Calculated properties

Q: What does LDA give for orthorhombic WNiO4 (Cmmm, no. 65) (spins alternating (010) planes) (remark: doubtful: it includes the strain energy of another functional's geometry)?
A: The energy with respect to the ferromagnetically initialized state is 9.48 meV per Ni atom.

Q: What does r²SCAN give for monoclinic Ni2Pt3Fe (P2/m, no. 10) (remark: doubtful: it includes the strain energy of another functional's geometry)?
A: The formation energy from the elements is -0.21 eV atom⁻¹.

Q: What does r²SCAN give for orthorhombic NbZr (Cmmm, no. 65)?
A: The electronic DOS in a window of about ±0.2 eV centered on the Fermi energy is 1.678 states/eV per atom, the ⟨vF⟩ is 4.212 10⁵ m/s, the Hill-averaged shear modulus GH is 26.06 GPa, the Young's modulus (Voigt–Reuss–Hill average) is 73.09 GPa, the Poisson's ratio (Voigt–Reuss–Hill average) is 0.402 and the longitudinal wave velocity of the polycrystalline aggregate is 4.588 km/s.

Q: What does r²SCAN give for a sheet of WMoS4 (-0.75% biaxial strain in its plane)?
A: The ionization energy is 6.03 eV.

Q: What does PBEsol give for trigonal HfSrBr2 (P-3m1, no. 164) (on the lattice of SrHfI2)?
A: The electronic DOS in a window of about ±0.2 eV centered on the Fermi energy is 0.662 states/eV per atom and the ⟨vF⟩ is 3.180 10⁵ m/s.

Q: What does PBE give for rhombohedral Al2GaScO6 (R3, no. 146) (+3% biaxial strain in the (0001) plane)?
A: The mean atomic volume is 10.3 A^3/atom.

Task: estimate the r²SCAN result for orthorhombic TaBiO4 (Cmmm, no. 65).
Answer: orientationally averaged effective hole mass (harmonic average) 0.408 mₑ

Q: What does r²SCAN give for monoclinic Zn4MgO5 (Cm, no. 8)?
A: The unit-cell parameter a is 10.69 angstrom, the b lattice parameter is 3.231 angstrom, the lattice parameter c is 7.893 angstrom, the ρ is 5.127 g cm⁻³, the mean NN distance is 1.968 angstrom and the β (conventional cell) is 119.7 °.

Q: What does PBE0 give for rhombohedral AlLaSc2O6 (R3, no. 146) (on the lattice of Sc2InAlO6)?
A: The theoretical band gap Eg is 6.77 eV.

Q: What does r²SCAN give for trigonal HgCdSe2 (P3m1, no. 156)?
A: The unit-cell parameter a is 4.363 angstrom, the lattice parameter c is 7.116 angstrom, the ρ is 6.667 g cm⁻³, the mean NN distance is 2.667 angstrom, the d_min(Se–first shell) is 2.659 angstrom and the longest Se bond length in the first coordination shell is 2.685 angstrom.

Task: estimate the PBE result for InAlN2 (P3m1) (remark: doubtful).
Answer: static relative permittivity 11.3

Task: estimate the LDA result for monoclinic W2ZnCdO8 (P2, no. 3) (remark: doubtful).
Answer: electron effective mass m* 1.94 mₑ